First-principles data

compound	symmetry	method	density of states within about 0.4 eV of the Fermi energy [states/eV per atom]
RhBi2	P21/c	LDA	0.374